Computed values

With r²SCAN+rVV10, we obtain for a single Ru adatom on Ta(110) a shortest adatom–Ta bond length at the saddle point of the hop with the lowest activation energy of 2.36 Å, a height h at the TS of the most favorable hop, above the top atom of the clean surface of 1.78 Å, a Bader charge at the saddle point for the most favorable hop of -0.91 e and an absolute Hirshfeld spin moment of the adatom at the saddle point of the easiest hop of 0.00 μ_B.